Computed values

formula; functional; result
the gas-phase oxidative addition Ir(CH2CHCH2)(CO)3 + CH4 → IrH(CH2CHCH2)(CH3)(CO)3; ωB97X-D3(BJ); "Hirshfeld charge on the Ir in the first reactant 0.07 e; C-H distance (reacting bond in the second reactant) 1.10 Å; C-H Mayer bond order (reacting bond in the second reactant) 1.00; Hirshfeld charge on the C in the second reactant -0.17 e"
gas-phase oxidative addition Ir(EtCp) + SiHCl3 → IrH(SiCl3)(EtCp); ωB97X-D3(BJ); "Hirshfeld charge on the Ir in the first reactant 0.04 e; Si-H distance (reacting bond in the second reactant) 1.47 Å; Si-H Mayer bond order (reacting bond in the second reactant) 0.94; Hirshfeld charge on the Si in the second reactant 0.35 e"